LC-ωPBE-D3(BJ)/SMD//B3LYP-D4 predicts that the aqueous cleavage of the Si-F bond of SiF3-F by HO2⁻ (keeping its O-O bond) (microsolvated by 3 extra waters, 1 mol/L etchant, associative route) (remark: this method missed its lab check) has a Gibbs free energy of the reactant complex relative to the separated reactants at 25 °C of 19.6 kJ mol⁻¹, a relative Gibbs energy of intermediate 1 (adduct, 25 °C, separated reactants = 0) of -84.4 kJ mol⁻¹, a G(TS2) − ΣG(isolated reactants) for the Si–O bond-forming step at 25 °C of -64.0 kJ mol⁻¹, a ΔG(IM2) relative to isolated reactants (adduct, T = 25 °C) of -84.6 kJ mol⁻¹, a Gibbs energy ΔG of transition state 3 (involving 3 hydrogen transfers) at 25 °C referenced to the reactants at infinite separation of -61.8 kJ mol⁻¹ and an Int3 adduct free energy vs. free reactants (25 °C) of -81.9 kJ mol⁻¹.
rev-vdW-DF2//r²SCAN+rVV10 predicts that the reaction O-H* + CoCp2 → O-Co(C5H5)* + CpH (CoCp2 = bis(cyclopentadienyl)cobalt) at a full inhibitor layer of acetic acid (bound by AcOH + OH* → C2H3O2* + H2O; 3.4 per nm²), less one molecule per cell, on amorphous SiO$_{2}$ with 4.1 OH/nm² (1.45 nm² surface unit cell) (remark: not checked against measurements; one patch of a glass that a learned potential made; the slab has a lower form) has an E$_{TS}$ relative to the separated reactants of 1.07 eV, an activation energy from the adsorbed state of 1.64 eV, an inhibitor-induced shift in transition-state energy (inhibited minus uninhibited surface, each at its best site) of 1.12 eV and a reaction energy before product desorption, relative to the separated reactants of 0.13 eV.
PBE0-D3(BJ)//ωB97X-D3(BJ) gives the gas-phase dissociation NEt2 → CH3CHNCH2CH3 + H (parent molecule: diethylaminyl radical) (remark: not checked against measurements) a 0 K bond dissociation energy of 1.35 eV.
RPBE gives interstitial H at the Σ5 (310)[001] symmetric tilt grain boundary in RhAl with the CsCl structure (0.84 nm² per solute atom) (remark: not checked against measurements) a Rice-Wang change in work of separation per solute atom, solute at its most stable site on either fracture surface (negative if embrittling) of -0.66 eV.
r²SCAN gives a Zn atom (bonded to 4 O; 3.24 Å from the defect) at interstitial H (charge +1; as a hydroxyl; nearest metals Zn at 2.3 Å, Zn at 2.4 Å, Zn at 2.5 Å, Zn at 2.7 Å and Zn at 3.0 Å) in amorphous ternary oxide containing gallium and zinc in a mole ratio of 1 to 5 (remark: not checked against measurements; a learned potential made the glass; without the cell's charged background, about 0.2 eV higher per unit of positive charge; with the core hole its sign may differ) an initial-state zinc 1s core-electron binding energy minus its mean value in the film without defects of 0.29 eV and a ΔE$_{B}$(Zn 1s, initial state) with respect to the same site in the defect-free cell of 0.07 eV.
PBE0-D3(BJ) gives the gas-phase reaction CH2NH → CHNH + H (remark: not checked against measurements) a heat of reaction, ΔH, at 298 K of 386.7 kJ mol⁻¹ and a ΔS$_{reaction}$ (T = 298 K, P = 1 bar) of 116 J/(mol K).
transition-state theory on optB88-vdW//r²SCAN+rVV10 gives the reaction Hf(NEtMe)4 → C12H31HfN4* + H* (by C-H scission; Hf(NEtMe)4 = tetrakis(ethylmethylamido)hafnium) at a full inhibitor layer of acetic acid (bound by AcOH → C2H3O2* + ½ H2; 7.4 per nm²) on W(110) (clean surface) (supercell area 1.48 nm², p$_{gas}$ = 10 Pa) (remark: not checked against measurements; from a constrained structure, not a true saddle; the final products' energy is unknown; the inhibitors move aside, over an unknown barrier; with estimated vibrations) a log10 of the site-normalized net reaction rate in s⁻¹ at 150 °C, with competing channels neglected of -42.8, a log10 of the site-normalized net reaction rate in s⁻¹ at 250 °C, with competing channels neglected of -36.0 and a log10 of the site-normalized net reaction rate in s⁻¹ at 350 °C, with competing channels neglected of -31.4.
optB88-vdW//rev-vdW-DF2 predicts that AlH2(N(CH3)3) adsorbed on Al-terminated RuAl(100) (remark: the same calculation in rev-vdW-DF2 missed its lab check) has a formation energy taking Al(s), CH$_{4}$(g), NH$_{3}$(g) and H$_{2}$(g) as the reference states of 1.19 eV.
a collision-limit estimate on ωB97M-V//PBE0-D3(BJ) gives the gas-phase reaction Y(acac)3 → Y(acac)2 + acac (acac: acetylacetonato) (remark: not checked against measurements; the functionals disagree widely) a log10 of an upper bound on the high-pressure rate constant in s⁻¹ at 200 °C of -39.7, a log10 of an upper bound on the high-pressure rate constant in s⁻¹ at 300 °C of -29.1 and a log10 of an upper bound on the high-pressure rate constant in s⁻¹ at 400 °C of -21.7.
ωB97M-V//ωB97X-D3(BJ) gives the Ru(C$_{2}$H$_{4}$)(CO)$_{2}$⁺ + CO dissociation channel of isolated Ru(C$_{2}$H$_{4}$)(CO)$_{3}$⁺ (remark: not checked against measurements; far from the other functionals) a dissociation energy at 0 K of 1.46 eV.
harmonic transition-state theory on rev-vdW-DF2 gives NH$_{3}$(ads) → NH$_{2}$(ads) + H(ads) on Ru(0001) at a NH precoverage of 5.9 nm⁻² (1.02 nm² surface supercell) (remark: this method missed its lab check on clean surfaces' barriers; any barrier to entering the layer is left out) a log10 of the reactive uptake coefficient at 300 °C, excluding site blocking by the layer of -3.7.
HISS predicts that carbon incorporated on the oxygen sublattice (C$_\text{O}$) in monoclinic HfO$_{2}$ (3-fold Hf-coordinated O site, mean distance 2.08 Å, total magnetic moment 0 μB for q = +4 and 1 μB for q = +3, metastable configuration for q = +4) (remark: it has rearranged away from the named sites; such barriers missed their lab check, and real ones can be far lower) has a nonradiative electron capture barrier in the Marcus approximation, charge state +4 before capture of 0.83 eV.
r²SCAN gives an O atom (bonded to 1 In and 2 Ga at 1.84 to 2.15 Å) in low-density a-InGaZnO$_{4}$ (ρ = 5.53 g/cm³) (pristine, quenched model 4) (remark: such values missed their lab check; a learned potential made the glass) a nuclear quadrupole coupling constant C_Q of ¹⁷O of 5.25 MHz and an electric-field-gradient (EFG) asymmetry η of 0.48.
rev-vdW-DF2 gives Al(CH$_{3}$)$_{2}$ adsorbed on the Al-terminated Al$_{3}$Ti(110) surface (remark: some starts fell apart, so it may be short-lived) a shortest interfacial Al–Ti bond, adsorbate Al to surface Ti of 2.88 Å, a shortest bond from adsorbate Al to surface Al of 3.02 Å, a d(Al–C) in the adsorbate of 2.00 Å and a d(C–H) in the adsorbate of 1.10 Å.
r²SCAN gives an O atom (bonded to 2 In and 2 Zn; 3.97 Å from the defect) at an O vacancy holding one H (charge +1; as H on metal; the missing O was bonded to 3 In and 1 Zn; nearest metals In at 2.0 Å, In at 2.3 Å, In at 2.5 Å, Zn at 2.6 Å and Zn at 2.6 Å) in amorphous ternary oxide containing indium and zinc in a mole ratio of 1 to 1 (remark: such values missed their lab check; a learned potential made the glass) a nuclear quadrupole coupling constant C_Q of ¹⁷O of 2.75 MHz and an electric-field-gradient (EFG) asymmetry η of 0.54.
optB88-vdW//rev-vdW-DF2 gives the reaction CHCHCCHC* + O* → CCHCCHC* + OH* on Rh(111) (remark: the same calculation in rev-vdW-DF2 missed its lab check) a barrier height from the separately adsorbed reactants of 1.75 eV.